Computed values

WMoSi4 (space group Cmmm), neutral Si-on-Mo antisite, 48-atom cell, from the pure elements; PET-OMat-S (machine-learned potential); formation energy: 4.85 eV
Mg4Zn3O7 (space group C2/m), neutral O vacancy (site 4 of 4), 56-atom cell, from the pure elements; MACE-MPA-0 (machine-learned potential); formation energy: 5.55 eV
ZrTi3Si8 (space group C222), neutral Si-on-Ti antisite defect (site 1 of 2), 24-atom cell, from the pure elements; DFT (PBEsol); formation energy: 3.93 eV
ZnS (space group Cm), neutral S interstitial, 30-atom cell, Zn-rich; PET-OMAD-S (machine-learned potential); formation energy: 3.92 eV
SnSi4 (space group Cm), neutral Sn vacancy (site 1 of 2), 30-atom cell, Si-rich; vdW-DF-C09 (remark: doubtful: it includes the strain energy of another functional's geometry); formation energy: 3.38 eV
zinc-blende GaAs, neutral As vacancy, 32-atom cell, As-rich; SevenNet-l3i5 (machine-learned potential); formation energy: 2.65 eV
CdHgPI (space group Pmm2), neutral I vacancy, 32-atom cell, from the pure elements; MACE-MPA-0 (machine-learned potential); formation energy: 1.76 eV
SnGe4STe4 (space group Cm), neutral Te vacancy (site 4 of 4), 30-atom cell, from the pure elements; r2SCAN meta-GGA; formation energy: 2.50 eV
Nb4C3N (space group Fmm2), neutral C vacancy (site 2 of 2), 24-atom cell, from the pure elements; SevenNet-0 (machine-learned potential); formation energy: 0.83 eV
BaCaTi2O6 (space group P4mm), neutral Ti vacancy (5-fold site), 30-atom cell, from the pure elements; DFT (PBE); formation energy: 13.70 eV
B1 ScN, neutral interstitial C atom, 54-atom cell, Sc-rich; DFT (PBE); formation energy: 4.61 eV
TlBiS2 (space group R-3m), neutral Tl vacancy, 28-atom cell, from the pure elements; DFT (PBEsol); formation energy: 1.33 eV